Calculated properties

| Compound | System | Functional | Remark | Result |
|---|---|---|---|---|
| H interstitial near the nitrided SiO₂/4H-SiC interface on the polar faces | 1.0 Å into the amorphous SiO2 from interface 2, the C face, (000-1), of 4H-SiC against nitrided SiO2, bonded to 1 O at charge +1, bonded to 1 O at charge -1 | HSE | one site in one model; the H stays a proton, with its electrons on the stack's own atoms; this method missed its lab check | effective correlation energy U for defect charge q = 0 0.67 eV |
| N-for-O substitution in amorphous In-Ga oxide with 3 In to every 1 Ga | O site, originally CN = 3 with r(O–Ga) = 1.81, 1.99 Å and r(O–In) = 2.10 Å | DD-PBE0 | a learned potential made the glass; not checked against measurements, and a related check on crystals missed; a single hole may be bound too weakly; one site in one model; includes a lasting rearrangement of the glass | effective correlation energy U -0.83 eV |
| self-trapped holes (a peroxide at charge +2) in amorphous In-Ga oxide (In:Ga = 1:2) | on atoms within a few Å of an O site at the top of the valence band, originally bonded to Ga at 1.84 Å, Ga at 1.88 Å, Ga at 1.96 Å | HSE06 (relaxed in HSE06) | a learned potential made the glass; not checked against measurements, and a related check on crystals missed; one site in one model | effective correlation energy U -0.79 eV |
| O_i in a-In₂O₃ | peroxide dumbbell when relaxed at charge 0, O–In bonds of 2.13/2.32 Å at one end and 2.18/2.20/2.47 Å at the other | DD-PBE0 | a learned potential made the glass; not checked against measurements, and a related check on crystals missed; a single hole may be bound too weakly; one site in one model | effective correlation energy U 0.25 eV |
| O_i in a-InGaZnO₄ | site whose q = 0 relaxed structure is a peroxide, cation distances 1.94 Å (Zn) and 2.19 Å (In) for one O, 2.16, 2.20 and 2.30 Å (all In) for the other | HSE | a learned potential made the glass; not checked against measurements, and a related check on crystals missed; a single hole may be bound too weakly; one site in one model | effective correlation energy U -0.57 eV |
| (O₂)_i in a-InZnO (In:Zn = 5:1) | at a site beside a void where it rests at charge 0 as a triplet O2 molecule, with O bonded to In at 2.65 Å, and O bonded to In at 2.54 Å | r²SCAN | a learned potential made the glass; not checked against measurements, and a related check on crystals missed; one site in one model | effective correlation energy U 0.94 eV |
| O vacancy in the vicinity of the a-InGaZn₄O₇/a-Al₂O₃ interface | distance to interface 1 = 5.0 Å, in a-InGaZn₄O₇, nearest neighbors 1 × Ga, 3 × Zn | r²SCAN | one site in one model; includes a wider rearrangement of the stack; a lower structure may be missing; the same calculation in HSE06 missed its lab check | effective correlation energy U for defect charge q = +1 -1.09 eV |
| interstitial H near the interface of amorphous SiO2 on amorphous InGaZnO4 | 0.3 Å into the amorphous SiO2 from interface 2, bonded to 1 O at charge +1, bonded to 1 In + 1 Zn at charge -1 | HISS | one site in one model; the H stays a proton, with its electrons on the stack's own atoms; a charge may be bound only by the small cell; its depth differs with its charge; the same calculation in HSE06 missed its lab check | effective correlation energy U for defect charge q = 0 -0.40 eV |
| H_i near the a-ZrO₂/a-Al₂O₃ interface | d = 0.6 Å from interface 1 into a-Al₂O₃, bonding: 1 O (q = +1), 1 Al + 1 Zr (q = -1) | HISS | one site in one model; the H stays a proton, with its electrons on the stack's own atoms; the same calculation in HSE06 missed its lab check | effective correlation energy U for defect charge q = 0 -1.83 eV |
| an interstitial O2 molecule in amorphous Ga2O3 | at a site beside a void where it rests at charge 0 as a triplet O2 molecule, with O bonded to no metal, and O bonded to no metal | HISS | a learned potential made the glass; not checked against measurements, and a related check on crystals missed; one site in one model | effective correlation energy U 0.33 eV |
| interstitial O₂ molecule in a-InGaZnO of composition In:Ga:Zn = 2:1:1 | adjacent to a void, where the charge 0 state is a triplet O₂ molecule with one O bound to Zn (2.49 Å) and one bound to no metal | DD-PBE0 | a learned potential made the glass; not checked against measurements, and a related check on crystals missed; one site in one model | effective correlation energy U 0.40 eV |
| N occupying the oxygen site in amorphous 3:1:1 In-Ga-Zn oxide | at the oxygen site whose three bonds to indium measured 2.06, 2.06 and 2.17 Å before defect formation | HSE06 (relaxed in HSE06) | a learned potential made the glass; not checked against measurements, and a related check on crystals missed; one site in one model | effective correlation energy U 0.11 eV |
| interstitial H near the interface of Al2O3 on Al0.25Ga0.75N(0001) | 1.4 Å into the amorphous Al2O3 from interface 1, the Ga face, (0001), of Al0.25Ga0.75N against Al2O3, bonded to 1 H at charge +1, bonded to 1 Al + 1 Ga at charge -1 | TASK | one site in one model; the defect moves or rebonds away from this site; its depth differs with its charge; the same calculation in HSE06 missed its lab check | effective correlation energy U for defect charge q = 0 -0.56 eV |
| an N vacancy near the interface of Si3N4 on Si(001) | 0.3 Å into the amorphous Si3N4 from interface 1, at a site bonded to 3 Si | TASK | one site in one model; a nearby site is lower; a lower state of another sort isn't counted; the carrier is trapped on other atoms nearby; the defect moves or rebonds away from this site; not converged with the cell's size; the same calculation in HSE06 missed its lab check | effective correlation energy U for defect charge q = 0 0.66 eV |
| an interstitial O2 molecule in amorphous In-Ga-Zn oxide (In:Ga:Zn = 2:1:2) | at a site beside a void where it rests at charge 0 as a triplet O2 molecule, with O bonded to Zn at 2.45 Å, and O bonded to no metal | HSE | a learned potential made the glass; not checked against measurements, and a related check on crystals missed; one site in one model; includes a lasting rearrangement of the glass | effective correlation energy U 0.41 eV |
| N-for-O substitution in amorphous Ga-Zn oxide with 1 Ga to every 1 Zn | site: O, original bond lengths: O–Ga 1.92 and 1.96 Å, O–Zn 2.00 and 2.21 Å | r²SCAN | a learned potential made the glass; not checked against measurements, and a related check on crystals missed; a single hole may be bound too weakly; one site in one model; the holes would rather be in the valence band | effective correlation energy U 0.60 eV |